Q: What does r²SCAN+rVV10 give for ErMg(100) (Pm-3m)/Cu2HgSiS4(010) (Pmn21)?
A: The d_min (film–substrate) is 2.44 Å and the potential step due to the interface dipole is -1.74 eV.

Q: What does r²SCAN+rVV10 with HSE06 band edges give for a film of SiGe(110) (F-43m) on AlF3(10-14) (R-3c)?
A: The valence band discontinuity ΔE_v (positive if higher in the film) is 7.77 eV and the conduction band discontinuity ΔE_c (positive if higher in the film) is -1.97 eV.